Computed values

| Formula | System | Method | Remark | Result |
|---|---|---|---|---|
| bilayer of GaSe-type GaInSe2 (Se-Ga-In-Se from the bottom) on SnSe2 in AbC AccA stacking | sites labeled bottom to top, uppercase for anions and lowercase for cations, strained to the same lattice parameter | LDA | not checked against measurements | interlayer spacing between the facing atomic planes 2.949 Å; electrostatic potential step (vacuum above minus below) -119.7 mV; interlayer shear mode of rigid layers 15.3 cm-1; interlayer breathing mode of rigid layers 27.5 cm-1 |
| bilayer of ZrSSe (Se-Zr-S from the bottom) on ZrSSe (S-Zr-Se from the bottom) in AbC AbC stacking | sites labeled bottom to top, uppercase for anions and lowercase for cations | optB86b-vdW | not checked against measurements; sensitive to the choice of valence shells | interlayer spacing between the facing atomic planes 2.976 Å |
| SMoSe/SeMoS bilayer of Janus MoSSe in the AbA BcB configuration | compressed along the stacking direction at 8 GPa, stacking written bottom first, anions in caps | r2SCAN+rVV10 | not checked against measurements | interlayer spacing between the facing atomic planes 2.758 Å; electrostatic potential step (vacuum above minus below) -105.6 mV; interlayer shear mode of rigid layers 35.1 cm-1; interlayer breathing mode of rigid layers 62.3 cm-1; splitting of the top two valence bands at K 134 meV; mean electrostatic potential at the upper layer's atoms minus the lower's -99.0 mV |
| a bilayer of BiTeI (Te-Bi-I from the bottom) on BiTeI (I-Bi-Te from the bottom) in AcB CaB stacking | sites lettered from the bottom, anions in capitals | r2SCAN+rVV10 | not checked against measurements | interlayer spacing between the facing atomic planes 3.216 Å; electrostatic potential step (vacuum above minus below) -37.6 mV; interlayer shear mode of rigid layers 12.7 cm-1; interlayer breathing mode of rigid layers 21.3 cm-1; mean electrostatic potential at the upper layer's atoms minus the lower's -37.4 mV; electron transfer from the lower layer to the upper 1.29 ×10¹² cm⁻² |
| ZrSSe (Se-Zr-S from the bottom) on HfSe2 bilayer in AbC AbC stacking | sites labeled bottom to top, uppercase for anions and lowercase for cations, strained to the same lattice parameter | LDA | not checked against measurements; rough, as the gap is nearly or fully closed | interlayer spacing between the facing atomic planes 2.823 Å; electrostatic potential step (vacuum above minus below) 2.9 mV; interlayer shear mode of rigid layers 20.7 cm-1; interlayer breathing mode of rigid layers 37.5 cm-1 |
| a bilayer of WSiGeN4 (N-Si-N-W-N-Ge-N from the bottom) on WSi2N4 in AbBcBbA BaAcAaB stacking | sites lettered from the bottom, anions in capitals, strained to a common lattice | LDA | not checked against measurements | interlayer spacing between the facing atomic planes 2.828 Å; electrostatic potential step (vacuum above minus below) -537.9 mV; interlayer shear mode of rigid layers 21.9 cm-1; interlayer breathing mode of rigid layers 26.2 cm-1 |
| parallel two-layer stack with ZrSe2 (AbC) below and MgBr2 (AbC) above | sites labeled bottom to top, uppercase for anions and lowercase for cations, strained to the same lattice parameter | optB86b-vdW | not checked against measurements; sensitive to the choice of valence shells | interlayer spacing between the facing atomic planes 3.162 Å |
| 2L In2S3 (α-In2Se3 type, fourfold sides inward, AcBbA BcCaB) | compressed along the stacking direction at 8 GPa, stacking written bottom first, anions in caps | optB86b-vdW | not checked against measurements; a layer's own planes slip at some shifts, so it may keep its form only by symmetry | interlayer spacing between the facing atomic planes 2.318 Å; electrostatic potential step (vacuum above minus below) 43.2 mV; interlayer shear mode of rigid layers 33.8 cm-1; interlayer breathing mode of rigid layers 55.7 cm-1; mean electrostatic potential at the upper layer's atoms minus the lower's 52.1 mV |
| parallel bilayer of GaSe-type InS in AbbA BccB stacking | sites labeled bottom to top, uppercase for anions and lowercase for cations | r2SCAN+rVV10 | - | interlayer spacing between the facing atomic planes 3.006 Å; interlayer shear mode of rigid layers 15.4 cm-1; interlayer breathing mode of rigid layers 26.7 cm-1 |
| bilayer of GaSe-type Ga2SeTe (Te-Ga-Ga-Se from the bottom) on ZrSe2 in AbC AbbA stacking | sites labeled bottom to top, uppercase for anions and lowercase for cations, strained to the same lattice parameter | r2SCAN+rVV10 | not checked against measurements; rough, as the gap is nearly or fully closed | interlayer spacing between the facing atomic planes 3.303 Å; electrostatic potential step (vacuum above minus below) -200.3 mV; interlayer shear mode of rigid layers 14.4 cm-1; interlayer breathing mode of rigid layers 26.8 cm-1; electron transfer from the lower layer to the upper -3.54 ×10¹² cm⁻² |
| an antiparallel bilayer of MgBr2 in AbC AcB stacking | sites lettered from the bottom, anions in capitals | r2SCAN+rVV10 | - | interlayer spacing between the facing atomic planes 3.302 Å; interlayer shear mode of rigid layers 14.3 cm-1; interlayer breathing mode of rigid layers 30.6 cm-1 |
| an antiparallel bilayer of CdI2 in AbC AcB stacking | sites lettered from the bottom, anions in capitals | optB86b-vdW | not checked against measurements; sensitive to the choice of valence shells | interlayer spacing between the facing atomic planes 3.416 Å |
| two-layer ZrSSe on SnS2 heterostructure in the AbC AcB stacking, with Se-Zr-S sequence from the bottom in the top layer | sites labeled bottom to top, uppercase for anions and lowercase for cations, strained to the same lattice parameter | r2SCAN+rVV10 | not checked against measurements | interlayer spacing between the facing atomic planes 3.143 Å; electrostatic potential step (vacuum above minus below) 110.6 mV; interlayer shear mode of rigid layers 15.1 cm-1; interlayer breathing mode of rigid layers 32.7 cm-1; electron transfer from the lower layer to the upper -2.25 ×10¹² cm⁻² |
| a bilayer of GaSe-type Ga2SeTe (Te-Ga-Ga-Se from the bottom) on GaSe-type Ga2SeTe (Se-Ga-Ga-Te from the bottom) in AbbA BccB stacking | sites lettered from the bottom, anions in capitals | optB86b-vdW | not checked against measurements; sensitive to the choice of valence shells | interlayer spacing between the facing atomic planes 3.463 Å |
| a bilayer of GaSe-type GaInSe2 (Se-In-Ga-Se from the bottom) on GaSe-type GaInSe2 (Se-Ga-In-Se from the bottom) in AbbA BccB stacking | sites lettered from the bottom, anions in capitals | rev-vdW-DF2 | not checked against measurements; sensitive to the choice of valence shells | interlayer spacing between the facing atomic planes 3.083 Å |
| T-phase CaI2 homobilayer with parallel AA stacking | sites labeled bottom to top, uppercase for anions and lowercase for cations | optB86b-vdW | not checked against measurements; sensitive to the choice of valence shells | interlayer spacing between the facing atomic planes 3.411 Å |